Calculated properties

With GW (G0W0@PBEsol), we obtain for AlGa3Sc2N6(100) surface [#12] (4.5 Å thick) a computed Eg of 1.27 eV. Calculations on a neutral N vacancy (next to 2 Ga and 2 In) in InGa4N5 [Imm2] (30-atom cell) with r²SCAN yield an average outward movement of the atoms coordinating the defect site of -0.079 angstrom and a maximum host-atom displacement of 0.249 angstrom.